First-principles data

Sr$_2$OI$_2$ (space group Ibam) (-0.5% isotropic strain within the (100) plane) was studied in HSE06@PBE, where its calculated direct band gap equals 4.415 eV.